Computed values

a regular Ge-Ge bond with added H near the interface of GeO2 on Ge(001) (model 2), 0.0 Å into the Ge from interface 1; HISS (remark: one site in one model; a metastable level in HSE06; the same calculation in HSE06 missed its lab check); trap energy ET − EV for the 0/-1 transition, referenced to the Ge valence band: 0.36 eV
polar Pca2_1 ZrO₂(111) slab between the (0001) faces of two ruthenium electrodes shorted together, 6 cation planes thick, hcp Ru strained to fit the film, abrupt single-domain model, polarization counted from cubic fluorite, with 1/2 O removed for each outermost cation at its top interface, polarized away from the top interface; r²SCAN+rVV10 (remark: not checked against measurements); out-of-plane polarisation at the film centre normalised to the bulk value: 118 %
amorphous In-Ga-Zn oxide (In:Ga:Zn = 1:2:1), O atom (bonded to 2 In and 1 Ga at 1.80 to 2.25 Å), defect-free, quenched sample 7; r²SCAN (remark: such values missed their lab check; a learned potential made the glass); oxygen-17 quadrupolar coupling C_Q: 6.15 MHz; quadrupole asymmetry parameter η: 0.44
an In vacancy near the interface of Al2O3 on As-terminated In0.5Ga0.5As(001), 2.3 Å into the In0.5Ga0.5As from interface 2, the lower As-terminated (001) face of In0.5Ga0.5As against Al2O3, at a site bonded to 4 As; HSE (remark: one site in one model; a metastable level; the defect moves or rebonds away from this site; includes a wider rearrangement of the stack; this method missed its lab check); trap energy ET − EV for the -1/-2 transition, with respect to the In₀.₅Ga₀.₅As valence band: 0.43 eV; thermodynamic transition level (-1/-2), energy below the conduction band edge of In₀.₅Ga₀.₅As: 0.08 eV; (-1/-2) charge transition level above the a-Al₂O₃ VBM: 4.02 eV; (-1/-2) charge transition level below the CBM of amorphous Al₂O₃: 1.42 eV
amorphous GeSe2, reaction Ge-Se + HBr → Ge-Br + H-Se of one molecule with one Ge-Se bond, at one 2.5 Å bond picked for a low transition state, with the attacked Ge bonded to 3 Se, and the leaving Se to 2 Ge at an angle of 93° to the bond; transition-state theory on r²SCAN+rVV10 (remark: not checked against measurements; a learned potential made the glass; may be several orders of magnitude too high; no tunnelling or back reaction); log10 of the first-order rate constant in s⁻¹ at 25 °C for a molecule adjacent to the bond: 2.8; log10 of the number of reactions per bond per second at 25 °C when equilibrated with the gas at 1 bar: 2.4
uncovered (110) face of tungsten, Al atom (bonded to 2 C and Cl, and to 3 W of the surface) of intact adsorbed AlMe2Cl, coverage 0.88 per nm²; r²SCAN+rVV10 (remark: at best metastable, as a reacted form is lower); length of the shortest aluminum–carbon bond: 1.96 Å; length of the longest aluminum–carbon bond: 2.04 Å; interatomic distance between bonded Al and Cl atoms: 2.33 Å; distance from Al to the nearest surface W atom: 2.74 Å; maximum bond length r_max(Al–W_surf): 2.97 Å; height relative to the topmost heavy atom of the surface before adsorption: 2.3 Å
P4̅m2 InAlP₂ with S at 1.4×10²¹ cm⁻³ on 6.25% of P sites, ordered alloy, periodic array of neutral dopants, at the undoped r2SCAN lattice, no spin-orbit coupling; HSE06 on r²SCAN geometries (remark: not checked against measurements); VBM shift upon doping, with host-core alignment: -0.109 eV; Bloch spectral weight of the VB edge: 95 %; projection of the VBM state onto S: 1.9 %; conduction-band shift ΔEc relative to the undoped crystal, aligned at the host cores: -0.119 eV; spectral weight PKm(k) of the conduction band edge state: 87 %; atom-projected weight of S at the conduction band edge EC: 4.7 %
amorphous InGaZnO_x (In/Ga/Zn molar ratio 5/1/6), Ga atom (bonded to 4 O at 1.82 to 1.97 Å), defect-free, quenched sample 6; HSE06 on r²SCAN geometries (remark: such values missed their lab check; a learned potential made the glass); gallium-71 quadrupolar coupling C_Q: 26.0 MHz
amorphous InGaZnO_x (In/Ga/Zn molar ratio 3/1/1), In atom (with a share of the trapped electrons; neighbours O at 2.09, 2.10 and 2.11 Å; nearest metal In at 2.74 Å; 2.12 Å from the defect) at an O vacancy (charge 0; the missing O was bonded to 3 In and 1 Zn; nearest metals In at 1.8 Å, In at 2.1 Å, Zn at 2.4 Å, In at 2.4 Å and Ga at 2.9 Å); LAK on r²SCAN geometries (remark: such values missed their lab check, which had only other elements; a learned potential made the glass); ¹¹⁵In C_Q: 254 MHz; quadrupole asymmetry parameter η: 0.25
amorphous InGaZnO4 with 6.9 OH per nm², band of the antisymmetric deformation of CH3 bonded to Al (2 modes per cell) at the reacting site before the step O-AlMe(OiPr)* + H2O → O-Al(OH)(OiPr)* + CH4 (earlier: AlMe2(OiPr) monomer binds at O-H and loses Me as CH4), 1.2 nm² cell; r²SCAN+rVV10 (remark: such values missed their lab check in r2SCAN+rVV10; one small patch, and a learned potential made the glass); intensity-weighted mean harmonic frequency: 1445 cm⁻¹; harmonic band position after H → D exchange: 1043 cm⁻¹
gaseous WO2(OtBu)2, name: bis(tert-butoxo)dioxotungsten; binary-encounter-Bethe (BEB) theory on Hartree-Fock orbitals with an ωB97M-V threshold (remark: not checked against measurements); rate coefficient for ionization by electron impact (Maxwell–Boltzmann distribution, k_BT_e = 2 eV): 2.3e-16 m³/s; rate coefficient for ionization by electron impact (Maxwell–Boltzmann distribution, k_BT_e = 3 eV): 2.7e-15 m³/s; rate coefficient for ionization by electron impact (Maxwell–Boltzmann distribution, k_BT_e = 5 eV): 2.4e-14 m³/s; rate coefficient for ionization by electron impact (Maxwell–Boltzmann distribution, k_BT_e = 10 eV): 1.6e-13 m³/s
interstitial H near the HfO₂/Ge(001) interface, 1.4 Å into the amorphous HfO2 from interface 2, the lower (001) face of Ge against HfO2, bonded to 1 O at charge +1, bonded to 2 Hf at charge -1; r²SCAN (remark: one site in one model; one charge is only metastable; includes a wider rearrangement of the stack; its depth differs with its charge; the same calculation in HSE06 missed its lab check); trap energy ET − EV for the +1/-1 transition, referenced to the Ge valence band: 1.78 eV
aqueous [Cr(C2H7O7P2)(H2O)5]²⁺, octahedral, quartet, ligand bound by 1 phosphoryl O, protonated at alcohol O and phosphoryl O ×3; ligand, in any protonation state: 1-hydroxyethane-1,1-diphosphonate; ωB97M-V/SMD//B3LYP-D4 with no outer waters; E(HOMO): -10.416 eV; lowest unoccupied MO energy (orbital may be spatially diffuse): -0.088 eV; Gibbs energy of solvation in a continuum solvent: -937.5 kJ mol⁻¹; dipole moment relative to the centre of mass: 24.41 D
shorted FeCAP made of (001)-oriented Pca21 Hf₀.₅Zr₀.₅O₂ and (111)-oriented, tantalum-terminated TaN electrodes, 8 cation planes thick, ordered alloy, rock-salt TaN strained to fit the film, abrupt single-domain model, polarization counted from cubic fluorite, with 1/2 O removed for each outermost cation at its top interface; PBEsol on r²SCAN+rVV10 geometries (remark: not checked against measurements; an electrode reconstructed); change in mean electron barrier of both interfaces on polarization reversal (Pup − P_down): -0.69 eV; energy difference between polarization states (up minus down): 0.13 J/m2
amorphous In-Zn oxide (In:Zn = 2:1), In atom (bonded to 5 O at 2.06 to 2.24 Å) (the lower in coupling of 2 such), defect-free, quenched sample 8; r²SCAN (remark: such values missed their lab check, which had only other elements; a learned potential made the glass); ¹¹⁵In C_Q: -164 MHz; quadrupole asymmetry parameter η: 0.14
diffusion of the interstitial O along the coincidence interface of NiAl(110) with two sheets of graphene, matched at 9:20 surface cells, rotated by 30°, graphene strained by 0.8% and -1.2%; r²SCAN+rVV10 (remark: the same calculation in r2SCAN missed its lab check; an idealized interface); energy of the defect at the boundary minus that of the same defect in bulk NiAl: -2.63 eV
amorphous InGaZnO_x (In/Ga/Zn molar ratio 1/3/6), O atom (bonded to 1 Ga and 2 Zn; 2.46 Å from the defect) at an O vacancy holding one H (charge -1; as H on metal; the missing O was bonded to 1 In, 1 Ga and 2 Zn; nearest metals Zn at 1.5 Å, Ga at 1.7 Å, Zn at 2.0 Å, In at 2.6 Å and Ga at 3.5 Å); r²SCAN (remark: not checked against measurements; a learned potential made the glass; metals trap two of the electrons, and in HSE06 such forms are almost never as stable as charge +1; without the cell's charged background, about 0.2 eV higher per unit of positive charge; with the core hole its sign may differ); initial-state contribution to the O 1s binding energy shift from the average over O atoms in the defect-free film: 0.01 eV; initial-state chemical shift of the O 1s XPS binding energy from the same atom's defect-free value: -0.33 eV
Si dangling bond (backed by two O and one Si) with added OH near the interface of SiO2 on Si(111), 1.4 Å into the amorphous SiO2 from interface 1; HSE (remark: one site in one model; shallow levels aren't counted; a lower structure may be missing); Fermi-level-independent charge state within the band gap of Si: 0.00 e
elementary step Rh(CH₂CHCHCH₂)* + O* → Rh(CH₂CHCHCH)* + OH* on Rh(100); harmonic transition-state theory on optB88-vdW//rev-vdW-DF2 (remark: the same calculation in rev-vdW-DF2 missed its lab check on barriers); log₁₀(k1/s⁻¹), forward step, per site with θ = 1 for each adsorbed reactant, T = 200 °C: -0.3; log₁₀(k1/s⁻¹), forward step, per site with θ = 1 for each adsorbed reactant, T = 300 °C: 1.9; log₁₀(k1/s⁻¹), forward step, per site with θ = 1 for each adsorbed reactant, T = 400 °C: 3.5; log10 kb (s⁻¹ per site, unit coverages) at 300 °C: 1.7
N at the Mo(110)/β-Si₃N₄(0001) coincidence interface, one solute atom per 1.05 nm², matched at 15:2 surface cells, rotated by 19.5°, Si3N4 strained by 3.6% and 1.5%; r²SCAN (remark: this method missed its lab check; an idealized interface, with no sites tried inside the Si3N4; the fracture surfaces are metastable; may not be fully relaxed; the parted face has a broken bond, near which the guest sits; includes a transfer of charge that parted faces wouldn't have); Rice-Wang ΔW_sep per solute, solute retained on the cleaved Si₃N₄ surface (< 0 embrittling): 1.12 eV; areal change in work of separation caused by the solute (negative if embrittling), solute on the Si₃N₄ fracture surface: 0.17 J/m2
reaction of WO₂(NH₂)Cl with NH₃ to form WO₂(NH₂)₂ and HCl in the gas phase; ωB97X-D3(BJ); ΔS_rxn at 298 K and 1 bar: -6.7 J/(mol K); zero-point energy correction to the reaction enthalpy: -10.1 kJ mol⁻¹
Ti–O bond cleavage in Ti(OH)₃-OTi(OH)₃ (a cluster model of TiO₂) by HF₂⁻ in aqueous solution, 1 further explicit water, etchant at 1 mol/L, a path on which the metal first binds the new group; PBE0-D3(BJ)/SMD//B3LYP-D4 (remark: this method missed its lab check; includes the metal's uptake of water; the metal may hold too few waters; with so few waters the separated reactants lie too high, so the etchant seems too reactive; forms with a further bridge, which can be much lower, were left out); free energy of the pre-reaction complex with respect to the isolated reactants at 25 °C: -5.7 kJ mol⁻¹; Gibbs free energy of the first transition state (Ti-F bond formation) relative to the separated reactants at 25 °C: 19.8 kJ mol⁻¹; Gibbs free energy at 25 °C of intermediate Int1 (after the metal binds a new ligand other than water, before bond cleavage) referenced to the infinitely separated reactants: -26.4 kJ mol⁻¹; relative free energy of TS2 at 25 °C (Ti-F bond formation, separated reactants taken as zero): -2.1 kJ mol⁻¹; ΔG of the second intermediate vs. separated reactants (bond intact, new ligand other than H2O on the metal, 25 °C): -48.0 kJ mol⁻¹; ΔG‡ for Ti-O bond cleavage via TS3 measured from the separated reactants at 25 °C: 3.0 kJ mol⁻¹
amorphous InGaZnO_x (In/Ga/Zn molar ratio 1/4/1), Ga atom (with a share of the trapped electrons; neighbours O at 1.85, 1.87 and 1.97 Å; nearest metal Ga at 2.42 Å; 1.68 Å from the defect) at an O vacancy holding one H (charge -1; as H on metal; the missing O was bonded to 3 Ga; nearest metals Ga at 1.6 Å, Ga at 1.7 Å, Ga at 2.1 Å, Ga at 3.4 Å and Ga at 3.5 Å); r²SCAN ΔSCF (remark: not checked against measurements; a learned potential made the glass; metals trap two of the electrons, and in HSE06 such forms are almost never as stable as charge +1; without the cell's charged background, about 0.2 eV higher per unit of positive charge); EB(Ga 2p) − ⟨EB(Ga 2p, defect-free film)⟩: -0.71 eV
protolysis of Rh(C4H6)Cp with CH₃CH₂OH in the gas phase, yielding Rh(CH₂CHCHCH₂)(CH₃CH₂O) + CpH; transition-state theory with Eckart tunneling on PBE0-D3(BJ)//ωB97X-D3(BJ) (remark: the same calculation in ωB97M-V missed its lab check on rates); log10 rate constant (cm3 molecule-1 s-1, 100 °C, high-P limit): -33.2; log10 rate constant (cm3 molecule-1 s-1, 200 °C, high-P limit): -28.9; log10 rate constant (cm3 molecule-1 s-1, 300 °C, high-P limit): -26.4; log10 rate constant (cm3 molecule-1 s-1, 400 °C, high-P limit): -24.6
rearranged form of amorphous HfO2 with F, then modified (added HF: 5.0 per nm²), recoil ejection of H from the surface, kick along the outward normal to the H atom, which has 1 H-F bond to the surface and lies 2.36 Å below the highest atom, 1.19 nm² cell at 0 K; HSE06 on r²SCAN geometries (remark: not checked against measurements; a learned potential made the glass); neutral H removal energy at frozen geometry: 6.66 eV
single-layer α-In₂Se₃-structured In₂Se₂Te with atomic planes Se/In/Se/In/Te from the bottom up, relaxed from a polar start, fourfold metal below and sixfold above; PBEsol with spin-orbit coupling (remark: not checked against measurements; rough, as the gap is nearly or fully closed); VBM with respect to the top-side vacuum level (at 0.14 of the way from Γ to M): -5.154 eV; conduction band edge Ec at 0.12 of the Γ–K distance from the zone center, relative to the vacuum level on the upper side: -5.092 eV
CH₃CCHC(a) → CH₂CCHC(a) + H(a) on the Ir(100) facet; r²SCAN+rVV10//rev-vdW-DF2 (remark: the same calculation in rev-vdW-DF2 missed its lab check); activation energy from the adsorbed reactant: 0.70 eV
fluorinated (0001)-oriented alpha-phase Al₂O₃, fluorine areal density 15.3×10¹⁴ cm⁻², reaction Al(SCH3)3* → Al vacancy + Al(SCH3)3(g) at a top Al atom (originally bonded to 3 O and 3 F), 1.37 nm² cell; ωB97M-V//r²SCAN+rVV10 (remark: not checked against measurements); etch product desorption energy: 1.43 eV
hydroxylated Y₂O₃ (bixbyite) (111), 3.1 bridging OH/nm^2, reaction O-H* + Ti(NMe2)4 → O-Ti(NMe2)3* + HNMe2 (first ligand exchange), 1.94 nm² cell; r²SCAN+rVV10; Ti-O bond length of the newly formed bond in the product: 1.71 Å
Br-terminated Si(100)-(2×1) (one Br per dimer atom), etch step (*Si)2SiBr2 + HCl(g) → (*Si)SiBr2Cl + *SiH (HCl breaking the Si-Si back bond; once the site has reacted with 1 Br2), 1.18 nm² cell; r²SCAN+rVV10 (remark: includes the strain of a crowded layer; one ligand starts as a bridge to another atom); Si-Cl distance at the transition state (a bond that the reaction forms): 3.09 Å; Si-H distance at the transition state (a bond that the reaction forms): 1.91 Å; chlorine–hydrogen separation in the transition state for the bond that breaks: 1.74 Å; TS bond distance of the Si–Si bond cleaved in the reaction: 2.68 Å; lower bound on the magnitude of the TS imaginary frequency: 829 cm⁻¹
amorphous InGaZnO_x (In/Ga/Zn molar ratio 4/1/1), In atom (bonded to 6 O; 3.28 Å from the defect) at an O vacancy with one H 3.5 Å away (charge -1; as H on metal; the missing O was bonded to 2 In and 1 Ga; the metals nearest to the vacant site are In at 1.7 Å, In at 1.8 Å, In at 2.1 Å, In at 3.0 Å and In at 3.6 Å); LAK on r²SCAN geometries (remark: such values missed their lab check, which had only other elements; a learned potential made the glass; it may ionize in a larger cell; metals trap two of the electrons, and in HSE06 such forms are almost never as stable as charge +1; the sign means little, as η is near 1); ¹¹⁵In C_Q: 215 MHz
C on O's site with added H near the interface of amorphous Al2O3 on amorphous In3GaZn2O8, 0.3 Å into the amorphous Al2O3 from interface 1; HSE (remark: one site in one model; one charge is only metastable; includes a wider rearrangement of the stack; its depth differs with its charge; this method missed its lab check); (+3/+2) charge transition level above the a-In₃GaZn₂O₈ VBM: 4.18 eV; (+1/0) charge transition level above the a-In₃GaZn₂O₈ VBM: 3.48 eV